Compound	Space group	Case	Theory	Remark	Result
orthorhombic SnW$_{3}$V$_{2}$	Cmmm, no. 65	-	PET-MAD-S 1.6 (machine-learned potential)	-	transverse elastic wave velocity in the polycrystal 2.361 km/s; Debye temperature Θ$_{D}$ from the average sound velocity 315.3 K
CmPd3	Pm-3m	(111) surface, 7.1 Å film	DFT-PBEsol	not the ground state	average nearest-neighbor distance 2.828 angstrom; height difference between the highest and lowest nuclei in the film 4.885 angstrom; shortest interatomic contact 2.812 angstrom
Ba2Zn2SiSn	P-6m2	-	r2SCAN+SOC	-	density of electronic states g(E) within roughly 0.2 eV on either side of the Fermi level 0.241 states/eV per atom
orthorhombic ordered Mg$_{0.4}$Cd$_{0.6}$Se$_{0.4}$Te$_{0.6}$	Imm2, no. 44	(100)-oriented surface, 8.9 Å film	DFT (LDA)	doubtful: the cells may differ in a second way, such as a distortion that only some of them made, so their differences needn't come from the stated change	electron affinity χ 4.03 eV
monoclinic TeSe$_{2}$	C2, no. 5	2D sheet, 3 layers	DFT (LDA)	-	hole effective mass (harmonic mean over directions) 0.462 m0
monoclinic VNb$_{3}$B$_{4}$	Pc, no. 7	-	DFT-PBEsol	-	formation enthalpy -0.80 eV per atom
Zr2IrPtSi2	Pmn21	neutral Zr-on-Ir antisite, 24-atom cell, from the pure elements	DFT-HSE06	doubtful: it includes the strain energy of another functional's geometry	formation enthalpy 2.50 eV
Ag2ZnCoTeO6	C2	-	EV93	-	net magnetization 0.27 μB/atom
NiAl6	R-3	-	DFT-HSE06	-	density of electronic states g(E) within roughly 0.4 eV on either side of the Fermi level 0.304 states/eV per atom
hexagonal CuPdBa$_{2}$P$_{2}$	P$\bar{6}$m2, no. 187	neutral interstitial O atom, 24-atom cell	DFT-r2SCAN	-	largest displacement of a host atom 0.120 angstrom
orthorhombic Mo$_{5}$VTi$_{2}$N$_{4}$	Pmm2, no. 25	neutral Mo vacancy (site 1 of 5), 24-atom cell	DFT-r2SCAN	-	density of electronic states g(E) within roughly 0.4 eV on either side of the Fermi level 0.558 states/eV per atom
monoclinic NiFe$_{5}$	C2/m, no. 12	(010)-oriented surface, 10.9 Å film	DFT-PBEsol	not the ground state	density of electronic states g(E) within roughly 0.2 eV on either side of the Fermi level 1.581 states/eV per atom; DOS spin polarization near E$_{F}$ 2.35 %; highest spin magnetic moment among all atomic sites 2.889 μB
tetragonal Ga$_{2}$Fe$_{5}$Si	I4/mmm, no. 139	substitutional Al on the Si site, 1 in 4	DFT-PBEsol	-	unit-cell parameter a 3.947 angstrom; unit cell dimension c 11.27 angstrom; average bond length at the dopant site (8 nearest neighbors) 2.425 angstrom; volume change per atom 0.583 %
monoclinic ordered In$_{0.25}$Ga$_{0.75}$As$_{0.5}$Sb$_{0.5}$	Cm, no. 8	-	DFT-PBEsol	-	bulk modulus 56 GPa
cubic IrCaP	P2$_{1}$3, no. 198	substitutional Au on the Ir site, 1 in 8	DFT (LDA)	-	density of electronic states g(E) within roughly 0.4 eV on either side of the Fermi level 0.302 states/eV per atom
rhombohedral Ni$_{2}$PtSi$_{3}$	R3m, no. 160	-	r2SCAN+SOC	-	density of electronic states g(E) within roughly 0.4 eV on either side of the Fermi level 0.394 states/eV per atom
hexagonal In$_{3}$AgAu$_{3}$Pd$_{2}$	P$\bar{6}$2m, no. 189	neutral Au vacancy, 27-atom cell	r2SCAN+rVV10	-	density of electronic states g(E) within roughly 0.4 eV on either side of the Fermi level 0.345 states/eV per atom
trigonal ZnHgMgSe$_{3}$	P3m1, no. 156	substitutional In on the Hg site, 1 in 4	DFT-HSE06	-	computed widest band gap in the vicinity of the Fermi level 1.234 eV; computed E$_{LUMO}$ − E$_{HOMO}$ 0.000 eV
TaNaOCl$_{4}$	-	2D sheet	SCAN	-	ionisation energy 8.28 eV
tetragonal Zn$_{3}$La$_{2}$Ca	P4/mmm, no. 123	-	DFT-HSE06	-	density of electronic states g(E) within roughly 0.4 eV on either side of the Fermi level 0.650 states/eV per atom
tetragonal Al$_{5}$Cu	P4/mmm, no. 123	(101)-oriented surface, 5.4 Å film	DFT-HSE06	-	WF 4.22 eV
orthorhombic Ti$_{3}$S	Cmcm, no. 63	substitutional P on the S site, 1 in 6	DFT-r2SCAN	-	energy of substitution 0.03 eV
tetragonal Ga$_{2}$Ca$_{3}$O$_{6}$	I4/mmm, no. 139	(101)-oriented surface, 3.7 Å film	HSE12	-	ionisation energy 6.85 eV
tetragonal Zn$_{7}$IrSr$_{2}$	P$\bar{4}$m2, no. 115	neutral Sr vacancy, 30-atom cell	DFT-PBEsol	-	density of electronic states g(E) within roughly 0.4 eV on either side of the Fermi level 0.490 states/eV per atom